{"formula": "Ga4Se3S", "sg": "Pm", "xc": "r2SCAN+D3(BJ)-ATM", "total energy with respect to the Cm configuration with 39% unlike-atom pairs [meV atom⁻¹]": 0.190}